Simulation summary

BaFeTeO$_6$ (P312, trigonal) by DFT-PBEsol => shear modulus (Hill average) 42.51 GPa, Young's modulus (Hill average) 112.0 GPa, elastic constant C11 210.5 GPa, elastic constant C12 100.3 GPa, elastic constant C13 56.96 GPa, elastic constant C33 121.2 GPa
Pd$_2$Ni$_2$Al (I4/mmm, tetragonal) by PET-OMat-S (machine-learned potential) => shear modulus (Hill average) 33.04 GPa, Young's modulus (Hill average) 93.01 GPa, elastic constant C11 172.9 GPa, elastic constant C12 171.8 GPa, elastic constant C13 156.5 GPa, elastic constant C33 190.2 GPa
TiTe3 (P4/mmm) by MACE-MPA-0 (machine-learned potential) => shear modulus (Hill average) 12.56 GPa, Young's modulus (Hill average) 34.70 GPa, elastic constant C11 65.11 GPa, elastic constant C12 57.01 GPa, elastic constant C13 21.28 GPa, elastic constant C33 111.3 GPa
CdZnSeTe (Pmm2, orthorhombic) by Stillinger-Weber (force field) => shear modulus (Hill average) 25.78 GPa, Young's modulus (Hill average) 66.98 GPa, Poisson's ratio (Hill average) 0.299, longitudinal speed of sound in a polycrystal 3.972 km/s, transverse speed of sound in a polycrystal 2.127 km/s, elastic Debye temperature 232.9 K
Ba$_3$SeO$_6$ (R-3, rhombohedral) by DFT-PBEsol => shear modulus (Hill average) 24.60 GPa, Young's modulus (Hill average) 68.51 GPa, elastic constant C11 144.0 GPa, elastic constant C12 88.02 GPa, elastic constant C13 85.71 GPa
SbSeBr (P63mc), on the lattice of SbSeCl by rev-vdW-DF2 => shear modulus (Hill average) 17.96 GPa, Young's modulus (Hill average) 46.66 GPa, elastic constant C11 64.49 GPa, elastic constant C12 31.02 GPa, elastic constant C13 26.65 GPa
Co$_2$Ag (I4/mmm, tetragonal) by PET-OMat-S (machine-learned potential) => shear modulus (Hill average) 53.08 GPa, Young's modulus (Hill average) 140.2 GPa, elastic constant C11 204.6 GPa, elastic constant C12 76.16 GPa, elastic constant C13 111.7 GPa, elastic constant C33 166.2 GPa
Ti$_4$AgAl$_5$ (P4/mmm, tetragonal) by EAM (force field) => shear modulus (Hill average) 22.31 GPa, Young's modulus (Hill average) 60.68 GPa, elastic constant C11 135.9 GPa, elastic constant C12 45.59 GPa, elastic constant C13 58.64 GPa, elastic constant C33 75.03 GPa
NaCuSe (Cmme, orthorhombic) by MACE-MPA-0 (machine-learned potential) (remark: doubtful: it relaxed to a cell whose proportions differ from the given one's by over 8%) => shear modulus (Hill average) 5.01 GPa, Young's modulus (Hill average) 13.96 GPa, Poisson's ratio (Hill average) 0.394, longitudinal speed of sound in a polycrystal 2.819 km/s, transverse speed of sound in a polycrystal 1.179 km/s, elastic Debye temperature 135.0 K
MoVSi (Pnma, orthorhombic) by PET-OMat-S (machine-learned potential) => shear modulus (Hill average) 111.0 GPa, Young's modulus (Hill average) 283.2 GPa, Poisson's ratio (Hill average) 0.275, longitudinal speed of sound in a polycrystal 7.166 km/s, transverse speed of sound in a polycrystal 3.992 km/s, elastic Debye temperature 550.4 K
Ti5In3 (Cmmm) by PET-MAD-S 1.6 (machine-learned potential) => shear modulus (Hill average) 43.97 GPa, Young's modulus (Hill average) 114.1 GPa, Poisson's ratio (Hill average) 0.297, longitudinal speed of sound in a polycrystal 4.836 km/s, transverse speed of sound in a polycrystal 2.598 km/s, elastic Debye temperature 325.9 K
Co$_4$NiAl$_3$ (P4mm, tetragonal) by EAM (force field) (remark: doubtful: it relaxed to a cell whose proportions differ from the given one's by over 8%) => shear modulus (Hill average) 71.41 GPa, Young's modulus (Hill average) 187.7 GPa, elastic constant C11 211.8 GPa, elastic constant C12 138.7 GPa, elastic constant C13 155.9 GPa, elastic constant C33 192.7 GPa
CuGe$_4$ (P3$_1$21, trigonal) by SevenNet-0 (machine-learned potential) => shear modulus (Hill average) 13.49 GPa, Young's modulus (Hill average) 38.03 GPa, elastic constant C11 87.36 GPa, elastic constant C12 60.89 GPa, elastic constant C13 62.43 GPa, elastic constant C33 82.55 GPa
W$_3$Ag$_2$Ni (P4/mmm, tetragonal), on the lattice of W3Ir2Ni by PET-OMat-S (machine-learned potential) => shear modulus (Hill average) 96.76 GPa, Young's modulus (Hill average) 259.3 GPa, elastic constant C11 395.9 GPa, elastic constant C12 188.8 GPa, elastic constant C13 226.4 GPa, elastic constant C33 358.6 GPa
Pb$_7$SnTe$_8$ (Fm-3m, cubic) by MACE-MPA-0 (machine-learned potential) => shear modulus (Hill average) 20.40 GPa, Young's modulus (Hill average) 51.99 GPa, elastic constant C11 91.58 GPa, elastic constant C12 11.78 GPa, elastic constant C44 12.56 GPa, Poisson's ratio (Hill average) 0.274
LiCuBi$_2$Se$_4$ (P2/m, monoclinic) by PET-OMat-S (machine-learned potential) => shear modulus (Hill average) 15.84 GPa, Young's modulus (Hill average) 42.94 GPa, Poisson's ratio (Hill average) 0.355, longitudinal speed of sound in a polycrystal 3.146 km/s, transverse speed of sound in a polycrystal 1.491 km/s, elastic Debye temperature 174.6 K
Pb2STe (P4/mmm) by DFT (r2SCAN) => shear modulus (Hill average) 27.98 GPa, Young's modulus (Hill average) 70.26 GPa, elastic constant C11 84.70 GPa, elastic constant C12 48.43 GPa, elastic constant C13 10.42 GPa
PbO (P4/nmm, tetragonal) by DFT (LDA) => shear modulus (Hill average) 19.97 GPa, Young's modulus (Hill average) 51.92 GPa, elastic constant C11 136.3 GPa, elastic constant C12 41.96 GPa, elastic constant C13 15.88 GPa, elastic constant C33 42.19 GPa
TiOF$_2$ (Cmmm, orthorhombic), on the lattice of NbOF2 by DFT (LDA) => shear modulus (Hill average) 63.43 GPa, Young's modulus (Hill average) 150.4 GPa, elastic constant C11 196.0 GPa, elastic constant C12 2.95 GPa, elastic constant C13 3.89 GPa
Ba$_2$ZnSeO$_6$ (Fm-3m, cubic) by DFT (LDA) => shear modulus (Hill average) 80.24 GPa, Young's modulus (Hill average) 202.1 GPa, elastic constant C11 213.4 GPa, elastic constant C12 103.5 GPa, elastic constant C44 103.4 GPa, Poisson's ratio (Hill average) 0.260
PbSi$_8$C (R3m, rhombohedral) by PET-MAD-S 1.6 (machine-learned potential) => shear modulus (Hill average) 38.30 GPa, Young's modulus (Hill average) 99.37 GPa, elastic constant C11 125.3 GPa, elastic constant C12 48.00 GPa, elastic constant C13 58.87 GPa, elastic constant C33 161.2 GPa
SiO$_2$ (P-3m1, trigonal) by r²SCAN+D3(BJ) => shear modulus (Hill average) 65.57 GPa, Young's modulus (Hill average) 161.4 GPa, elastic constant C11 552.2 GPa, elastic constant C12 123.0 GPa, elastic constant C13 7.60 GPa [expt.: SiO2 (amorphous, fused silica): shear modulus 31.2 GPa (listed as c44 of the isotropic solid), Young's modulus 72.4 GPa (298 K)]
Cr$_3$Pt (Pm-3m, cubic) by SevenNet-l3i5 (machine-learned potential) => shear modulus (Hill average) 78.26 GPa, Young's modulus (Hill average) 213.4 GPa, elastic constant C11 325.4 GPa, elastic constant C12 228.8 GPa, elastic constant C44 108.2 GPa, Poisson's ratio (Hill average) 0.364
TaFe$_3$ (Fm-3m, cubic) by EAM (force field) => shear modulus (Hill average) 71.19 GPa, Young's modulus (Hill average) 192.7 GPa, highest zone-centre vibration of the computed cell 315.9 cm⁻¹, Poisson's ratio (Hill average) 0.353, longitudinal speed of sound in a polycrystal 5.120 km/s, transverse speed of sound in a polycrystal 2.438 km/s
YPd2Zn (R-3m) by PET-OMAD-S (machine-learned potential) => shear modulus (Hill average) 34.93 GPa, Young's modulus (Hill average) 93.32 GPa, energy relative to the Pmma structure -71.34 meV/atom, Poisson's ratio (Hill average) 0.336, longitudinal speed of sound in a polycrystal 4.084 km/s, transverse speed of sound in a polycrystal 2.031 km/s
Sn$_6$Te$_5$Se (C2/m, monoclinic) by SevenNet-0 (machine-learned potential) => shear modulus (Hill average) 20.68 GPa, Young's modulus (Hill average) 52.65 GPa, Poisson's ratio (Hill average) 0.273, longitudinal speed of sound in a polycrystal 3.275 km/s, transverse speed of sound in a polycrystal 1.830 km/s, elastic Debye temperature 191.0 K
Hf$_2$N$_2$BrI (Pmm2, orthorhombic) by r²SCAN+D3(BJ) => shear modulus (Hill average) 31.77 GPa, Young's modulus (Hill average) 77.04 GPa, Poisson's ratio (Hill average) 0.212
MoFeIrGe (F-43m, cubic) by PET-OMat-S (machine-learned potential) (remark: not the ground state) => shear modulus (Hill average) 69.96 GPa, Young's modulus (Hill average) 187.2 GPa, elastic constant C11 265.8 GPa, elastic constant C12 155.3 GPa, elastic constant C44 81.95 GPa, Poisson's ratio (Hill average) 0.338
Zr$_2$SnSe$_6$ (P-31m, trigonal) by rev-vdW-DF2 => shear modulus (Hill average) 16.93 GPa, Young's modulus (Hill average) 43.02 GPa, elastic constant C11 87.11 GPa, elastic constant C12 26.94 GPa, elastic constant C13 15.18 GPa, elastic constant C33 31.35 GPa
MgGa$_2$O$_4$ (Cmce, orthorhombic) by MACE-MPA-0 (machine-learned potential) => shear modulus (Hill average) 63.48 GPa, Young's modulus (Hill average) 161.5 GPa, Poisson's ratio (Hill average) 0.272, longitudinal speed of sound in a polycrystal 6.513 km/s, transverse speed of sound in a polycrystal 3.643 km/s, elastic Debye temperature 538.1 K
Co2Fe5Pd (Imm2) by SevenNet-0 (machine-learned potential) => shear modulus (Hill average) 62.09 GPa, Young's modulus (Hill average) 158.7 GPa, Poisson's ratio (Hill average) 0.278, longitudinal speed of sound in a polycrystal 4.771 km/s, transverse speed of sound in a polycrystal 2.647 km/s, elastic Debye temperature 385.6 K
Rb$_4$BeAsP (Cm, monoclinic) by PET-MAD-S 1.6 (machine-learned potential) => shear modulus (Hill average) 6.12 GPa, Young's modulus (Hill average) 16.34 GPa, highest zone-centre vibration of the computed cell 818.0 cm⁻¹, energy relative to the R3m order -0.545 meV/atom, Poisson's ratio (Hill average) 0.335, longitudinal speed of sound in a polycrystal 2.899 km/s